First-principles data

Compound, Symmetry, Case, Functional, Result
ScVMo2, P2/m, -1.5% biaxial strain in the (010) plane, LDA, mean density of states in a window of roughly ±0.2 eV centred on EF 1.050 states/eV per atom; Fermi-surface average of vF 3.747 10⁵ m/s
ZrHfN₂, "P4/mmm, #123", -, revPBE, mean density of states in a window of roughly ±0.2 eV centred on EF 0.322 states/eV per atom; Fermi-surface average of vF 9.807 10⁵ m/s; Hill-averaged shear modulus GH 144.4 GPa; E_VRH 361.5 GPa; elastic stiffness constant C11 428.8 GPa; elastic stiffness constant C12 187.5 GPa